Computed values

Si2 Ti1 [Cmcm], interstitial Cl diffusion, via a kick-out step in which Cl replaces a lattice Si atom | r²SCAN (remark: not checked against measurements; one hop wasn't confirmed by a DFT saddle, so a barrier may be higher; reaching this path from the most stable site may cost more) | energy barrier to diffusion parallel to the (010) plane uncorrected for zero-point vibrations 0.92 eV | energy barrier to diffusion parallel to the (010) plane including zero-point vibrational energy 0.88 eV